DFT results

DFT (r2SCAN) run on Cd5S3Te2 [Imm2], +0.75% biaxial strain in the (010) plane finished: volume per atom = 29.2 Å³ per atom